Compound, Space group, Theory, Remark, Result, experiment
KBaScF6, Imm2, "r²SCAN, of the electrons alone, at long wavelengths", -, refractive index 1.523; birefringence 0.006, -
HgZnI4, I-4, HSE06, -, calculated least direct gap 2.67 eV; calculated band gap with spin-orbit coupling 2.32 eV, -
cubic ZrO2, Fm-3m, r2SCAN, -, formation energy -3.7 eV/atom, ZrO2 (phase not stated): formation enthalpy = -1101.3 kJ/mol (298 K)
Li4Ti11B6O12, P321, "PBEsol, quasi-harmonic to first order", -, mean linear thermal expansion at 300 K by PBEsol 8.9 10⁻⁶/K; mean linear thermal expansion from 300 to 1000 K by PBEsol 11.2 10⁻⁶/K; mean Grüneisen parameter at 300 K by PBEsol 1.59; thermal pressure coefficient at 300 K by PBEsol 5.33 MPa/K, -
orthorhombic bismuth selenide, -, HSE06, -, calculated band gap 1.5 eV, Bi2Se3 (R-3m): band gap = 0.3 eV (298 K)
trigonal BaAg2Se2, "P-3m1, No. 164", r²SCAN+rVV10, without LO-TO splitting, highest zone-center phonon 165 cm-1, -
monoclinic SbNTeO7, "C2, No. 5", r²SCAN+D4, -, magnetic moment 0.0 μB/atom, -
Li2Si5O11, C2, r²SCAN+rVV10, without LO-TO splitting, highest zone-center phonon 1251 cm-1, -